Calculated properties

CuGa2S4 (space group #82) by MACE-MPA-0 (machine-learned potential) -> bulk modulus 38 GPa
CsBr (space group #160) by r2SCAN -> bulk modulus 12 GPa [experiment: CsBr (B2 (CsCl-type), Pm-3m): bulk modulus 15.7 GPa]
Pt2P3N (space group #4) by MACE-MPA-0 (machine-learned potential) -> bulk modulus 143 GPa
tetragonal Cu3AsS4 by PBEsol -> bulk modulus 85 GPa
KNaAu2Te2 (space group #164) by MACE-MPA-0 (machine-learned potential) -> bulk modulus 29 GPa
Sn4GeS5 (space group R-3m) by PBEsol -> bulk modulus 63 GPa
Ca2MgTe2S (space group #71) by BEEF-vdW -> bulk modulus 41 GPa
Ag2ZrCl6 (space group #148) by PET-MAD-S 1.6+D3(BJ) (machine-learned potential) -> bulk modulus 21 GPa
CoNiB2 (space group Pmn21) by PBEsol -> bulk modulus 304 GPa
NiGe (space group #59) by PBEsol -> bulk modulus 158 GPa
Y2SnN (space group #166) by SevenNet-l3i5 (machine-learned potential) -> bulk modulus 104 GPa
AgGa2Ge (space group #123) by r2SCAN (remark: doubtful: it relaxed to a cell whose proportions differ from the given one's by over 8%) -> bulk modulus 73 GPa
BaScGa (space group #129) by PBEsol -> bulk modulus 35 GPa
LaAuGe2 (space group R-3m) by HSE06 -> bulk modulus 89 GPa
HfZrAs2S2 (space group #44) by PBEsol -> bulk modulus 114 GPa
GaSeI (space group #12) by rVV10 -> bulk modulus 19 GPa
Cu2ThSb2 (space group P-3m1) by PBEsol -> bulk modulus 87 GPa
LiAg2SbS4 (space group #82) by PBEsol -> bulk modulus 46 GPa
Au3NbSe3Te (space group R3m) by PBEsol -> bulk modulus 35 GPa
Cd2HgZnTe4 (space group #115) by PBEsol -> bulk modulus 44 GPa
Ta2Re2S7Se (space group #156) by rVV10 -> bulk modulus 47 GPa
Ga2Al2AsSb3 (space group #156) by HSE06 -> bulk modulus 58 GPa
KLiZnSe2 (space group #119) by PBEsol -> bulk modulus 30 GPa
LiScAuIn (space group #216) by PET-OMat-S (machine-learned potential) -> bulk modulus 81 GPa
Mg4SSe2Te (space group Pmm2) by WC -> bulk modulus 46 GPa
MgScS2 (space group R-3m) by PET-OMAD-S (machine-learned potential) -> bulk modulus 88 GPa
Na2LaBiS4 (space group #10) by PET-OMat-S (machine-learned potential) -> bulk modulus 39 GPa
Ti6Zn4AlCd (space group #12) by r2SCAN (remark: doubtful) -> bulk modulus 112 GPa
Ru2AlSn (space group #123) by PET-OMAD-S (machine-learned potential) -> bulk modulus 199 GPa
In3Ga3AlSb7 (space group #160) by PBEsol -> bulk modulus 47 GPa
Ga2AlBN4 (space group P-42m) by LDA -> bulk modulus 247 GPa
Ni2AuGa (space group #123) by PBEsol -> bulk modulus 191 GPa